First-principles data

[r²SCAN] La₃ZnSi₂ (space group No. 62): bulk modulus = 52 GPa
[r²SCAN+rVV10] NaIn₄I₅ (space group No. 87): energy separation between the two highest valence bands = 0.14 eV